First-principles data

Compound, Theory, Remark, Result
TiS2 (0001)/MoSe2 (0001) junction, r2SCAN+rVV10 with HSE06 band edges, -, VBM of TiS2 relative to MoSe2 0.0539 eV; CBM of TiS2 relative to MoSe2 -0.733 eV
1L-MoSi2N4 on an Ag (100) electrode, r2SCAN+rVV10 with HSE06 band edges, "this method failed a lab check: a barrier's change between two contacts, against spectra", n-type barrier height 0.114 eV; p-type barrier height 2.26 eV